When an O atom (neighbours Zn at 1.90 Å (which has 3 O), Zn at 2.00 Å (4 O), In at 2.17 Å (5 O); 2.03 Å from the defect) at an O vacancy (charge +2; the missing O was bonded to 1 In and 3 Zn; nearest metals Zn at 2.2 Å, In at 2.2 Å, Zn at 2.4 Å, Zn at 2.5 Å and Zn at 3.3 Å) in amorphous InGaZnO4 is calculated with HSE06 ΔSCF on r2SCAN geometries (remark: not checked against measurements; a learned potential made the glass; without the cell's charged background, about 0.2 eV higher per unit of positive charge), the O 1s core-level shift (CLS) from the mean O binding energy in the pristine film is 0.24 eV.
We ran r2SCAN ΔSCF on r2SCAN+rVV10 geometries on an O atom (bonded to H and C, and to Si of the surface) of intact adsorbed EtOH on dried amorphous SiO2, with strained, exposed Si and 1.4 free OH per nm² (coverage 0.69 per nm²) (remark: not checked against measurements; one small patch, and a learned potential made the glass; the surface is metastable, as it has a lower form) and found that its core-level O 1s binding-energy shift (relative to O bonded to H and C in gaseous EtOH) is 2.43 eV, its initial-state part of the O 1s shift (relative to O bonded to H and C in gaseous EtOH) is 3.70 eV and its final-state (screening) part of the O 1s shift (relative to O bonded to H and C in gaseous EtOH) is -1.27 eV.